First-principles data

Formula; Symmetry; Case; Functional; Remark; Result
Dy2 Ni2 Zn1; Cmmm, #65; -; r²SCAN; -; formation energy per atom -0.44 eV/atom
ordered BeHg0.125Cd0.875Si2As4; I-4, #82; -; r2SCANh; -; cell volume per atom 21.2 Å³ per atom
monoclinic Sr2SiO4; -; -; r2SCAN+U ΔSCF, scaled to measurement; -; estimated lowest 4f→5d absorption energy of Ce³⁺ 3.61 eV
Mn1 Si1 Ta1; Ima2, #46; no spin; r²SCAN; -; "D_calc 10.93 g/cm3; E_coh 5.73 eV/atom; electronic density of states at the Fermi level N(EF) 0.422 per eV per atom"
Gd2Mo3O12; C2/c; -; r2SCAN+U+rVV10, without spin-orbit coupling, at 300 K; -; "electron density-of-states effective mass 3.03 mₑ; density of states effective mass of holes mdh 10.21 mₑ"
Cd1 I4 Mn1; C2/m, #12; -; r2SCAN+U+rVV10; -; magnetic moment per atom 0.00 μ_B/atom
Ge3SiO8; P3221; interstitial H; r2SCAN, against HSE06's band edges; -; "EC − ED 1.36 eV; trap depth of the deepest defect level, relative to the nearest band edge 1.36 eV; H⁺ interstitial formation energy at the top of the valence band (chemical potential from H2 gas) -2.47 eV"
ordered In0.5Al0.5P; P-4m2, #115; silicon-on-phosphorus substitution; r2SCAN, against HSE06's band edges; -; "EC − ED 2.20 eV; trap depth of the deepest defect level, relative to the nearest band edge 0.72 eV; dopant acceptor ionization energy EA − EV 0.72 eV"
Pt2 Te1; P6_3/mmc, #194; interstitial boron atom; r²SCAN; sensitive to the k-mesh; interstitial boron binding energy -0.76 eV
Ca3 Cl8 Tl2; R-3m, #166; -; r²SCAN; -; formation energy per atom -2.25 eV/atom
Nb2Co12P7; P-6; (12-31) surface; r²SCAN; on the Co2P3 side of (12−31), next to Co; dissociative chemisorption energy of H2 with fragments on neighbouring sites at the r²SCAN level -0.92 eV
CsAu4Bi12; Im-3; -; r2SCAN+rVV10; -; magnetic moment per atom 0.00 μ_B/atom